DFT (LDA) run on NbMnRuGa (F-43m), -3% biaxial strain in the (001) plane finished: magnetic moment per atom = 0.16 μB/atom
DFT (r2SCAN) run on Pt2CoNi9 (P4/mmm) finished: magnetic moment per atom = 0.79 μB/atom
r2SCAN-L run on Hf3Mn3Ru4Ir2 (P4/mmm) finished: magnetic moment per atom = 0.97 μB/atom
DFT (PBEsol) run on L12 Mn3Ge (Pm-3m), +0.8% biaxial strain in the (111) plane finished: magnetic moment per atom = 1.26 μB/atom [measured: unstrained Mn3Ge (D0_22, I4/mmm): saturation moment per atom = 0.23 μB (298 K, composition Mn3.4Ge)]